Calculated properties

At the ωB97M-V/SMD//B3LYP-D4 level, the aqueous cleavage of the Si-H bond of Si-H on the dimer of a nine-atom cage cut from Si(100) and capped with H (a cluster model of silicon) by HF2⁻ with NH4⁺ (3 further explicit waters, etchant at 1 mol/L, its parts already together, associative path) (remark: this method missed its lab check) shows a ΔGRC relative to isolated reactants (T = 25 °C) of 26.8 kJ mol⁻¹, a Gibbs energy of the addition intermediate at 25 °C measured from the isolated reactants of 64.0 kJ mol⁻¹, a Gibbs energy change from the separated reactants to transition state 2 (Si–H bond scission accompanied by hydrogen transfer) at 25 °C of 117.6 kJ mol⁻¹ and a G(product complex) − G(separated reactants) at 25 °C of -5.6 kJ mol⁻¹.
According to PBE0-D3(BJ)/SMD//B3LYP-D4, the aqueous cleavage of the Si-O bond of Si(OSiH3)(OH)2-OSiH3 (a cluster model of SiO2) by F⁻ (no further explicit waters, etchant at 1 mol/L, associative path) (remark: this method missed its lab check; with so few waters the separated reactants lie too high, so the etchant seems too reactive) has a ΔGRC relative to isolated reactants (T = 25 °C) of -44.6 kJ mol⁻¹, a ΔG‡(TS1) vs. separated reactants (Si–F formation, 25 °C) of -20.6 kJ mol⁻¹, a Gibbs energy of the addition intermediate at 25 °C measured from the isolated reactants of -47.9 kJ mol⁻¹, a ΔG(isolated reactants → transition state 2) for cleavage of the Si–O bond at 25 °C of -6.9 kJ mol⁻¹ and a G(product complex) − G(separated reactants) at 25 °C of -36.6 kJ mol⁻¹.
At the ωB97M-V/SMD//B3LYP-D4 level, HF2⁻-mediated Si–O bond scission in aqueous Si(OH)3-OAl(OH)2(H2O) (a molecular model of aluminum silicate) (3 further explicit waters, etchant at 1 mol/L, associative path) (remark: this method missed its lab check; includes the metal's uptake of water; the metal may hold too few waters; forms with a further bridge, which can be much lower, were left out) shows a ΔGRC relative to isolated reactants (T = 25 °C) of -24.8 kJ mol⁻¹, a ΔG‡(TS1) vs. separated reactants (Si–F formation, 25 °C) of 19.5 kJ mol⁻¹ and a ΔG for forming the first intermediate, an adduct, from the separate reactants at 25 °C of 17.5 kJ mol⁻¹.
At the PBE0-D3(BJ)/SMD//B3LYP-D4 level, the aqueous cleavage of the Si-O bond of Si(OH)2F-OSiH3 (a cluster model of SiO2) by HF (4 further explicit waters, etchant at 1 mol/L, associative path) (remark: this method missed its lab check) shows a ΔGRC relative to isolated reactants (T = 25 °C) of 18.9 kJ mol⁻¹, a ΔG‡(TS1) vs. separated reactants (Si–F formation, 25 °C) of 41.3 kJ mol⁻¹, a ΔG for forming the first intermediate, an adduct, from the separate reactants at 25 °C of 17.2 kJ mol⁻¹, a relative free energy of the second transition structure (H transfer) at 25 °C, with the sum of the isolated reactants set to zero of 40.9 kJ mol⁻¹, a Gibbs free energy of the second intermediate (adduct) relative to the separated reactants at 25 °C of 40.6 kJ mol⁻¹ and a G(product complex) − G(separated reactants) at 25 °C of 12.6 kJ mol⁻¹.